AsIn2O8V (I-4, no. 82)
functional: HSE06
calculated minimum direct band gap: 3.972 eV
median of the optical transition energies: 8.562 eV

Ba2Sr2SiGe (P-4m2)
functional: HSE06
calculated minimum direct band gap: 0.536 eV

Ba4Bi3LiO12 (Im-3m, no. 229), uniaxial strain ε = +1% along [111]
functional: PBEsol
calculated minimum direct band gap: 0.426 eV

Br6In2RbY (R3, no. 146), (10-10) biaxial strain, ε_∥ = +1.6%, ε_⊥ = 0
functional: HSE06
calculated minimum direct band gap: 4.333 eV

GeMg6O8 (Fm-3m, no. 225), (001) biaxial strain, ε_∥ = +1.6%, ε_⊥ = 0
functional: DD-r2SCANH
calculated minimum direct band gap: 7.741 eV

Li2SiSO6 (R3)
functional: PBEsol
calculated minimum direct band gap: 4.963 eV

AuF6Rb2Rh (Fm-3m, no. 225), at the lattice parameters of Rb2AgRhF6
functional: HSE06
calculated minimum direct band gap: 2.972 eV
hole eff. mass (directional harmonic avg.): 1.050 m_0

Hf2O8SiTi (Cmm2, no. 35), (001) plane strained biaxially by -3%
functional: HSE06
calculated minimum direct band gap: 3.904 eV

CsKGe2H6 (Pm), on the lattice of RbKGe2H6
functional: HSE06
calculated minimum direct band gap: 3.290 eV
Voigt–Reuss–Hill shear modulus: 6.86 GPa
Young's modulus E in the Hill approximation: 17.81 GPa
VRH Poisson's ratio: 0.298
longitudinal wave velocity of the polycrystalline aggregate: 2.861 km/s
transverse elastic wave velocity in the polycrystal: 1.535 km/s

defect chalcopyrite HgGa2Se4 (I-4), +3% uniaxial strain along [001]
functional: r2SCAN
calculated minimum direct band gap: 1.364 eV
experimental value: unstrained HgGa2Se4 (thiogallate, I-4): smallest direct gap = 1.95 eV (300 K, optical)

Br4Cl2Ge3 (P-3m1, no. 164)
functional: HSE06
calculated minimum direct band gap: 3.122 eV

AuO2Sr (C2/m, no. 12), uniaxial strain ε = -0.5% along [010]
functional: PBEsol
calculated minimum direct band gap: 1.725 eV